DFT results

Calculations on Ca₃Cu₃Ga₈ (C2/m) with r2SCAN meta-GGA yield an absorption of a small sphere in water (400 to 700 nm) of 15 μm²/μm³ and an absorption of a small sphere in water (700 to 1350 nm) of 3.4 μm²/μm³.

Calculations on Mg5MoRh6 (Immm) with r2SCAN meta-GGA yield an absorption of a small sphere in water (400 to 700 nm) of 12 μm²/μm³ and an absorption of a small sphere in water (700 to 1350 nm) of 4.7 μm²/μm³.

Calculations on MgZr₆Rh₅ (Immm) with r2SCAN meta-GGA yield an absorption of a small sphere in water (400 to 700 nm) of 17 μm²/μm³ and an absorption of a small sphere in water (700 to 1350 nm) of 5.1 μm²/μm³.

Calculations on TaNb3Ru2 (Cmmm) with r2SCAN meta-GGA yield an absorption of a small sphere in water (400 to 700 nm) of 9.2 μm²/μm³ and an absorption of a small sphere in water (700 to 1350 nm) of 2.7 μm²/μm³.

With r2SCAN meta-GGA, we obtain for MgNb₂Ir₃ (P4/mmm) an absorption of a small sphere in water (400 to 700 nm) of 10 μm²/μm³ and an absorption of a small sphere in water (700 to 1350 nm) of 5.8 μm²/μm³.

With r2SCAN meta-GGA, we obtain for MnNiRuZn (P4mm) an absorption of a small sphere in water (400 to 700 nm) of 12 μm²/μm³ and an absorption of a small sphere in water (700 to 1350 nm) of 3.9 μm²/μm³.

Calculations on Pd4AuTe8 (R-3m) with r2SCAN+rVV10 yield an absorption of a small sphere in water (400 to 700 nm) of 23 μm²/μm³ and an absorption of a small sphere in water (700 to 1350 nm) of 4.6 μm²/μm³.

With r2SCAN meta-GGA, we obtain for Ca₅Pt₃ (I4/mcm) an absorption of a small sphere in water (400 to 700 nm) of 27 μm²/μm³ and an absorption of a small sphere in water (700 to 1350 nm) of 7.3 μm²/μm³.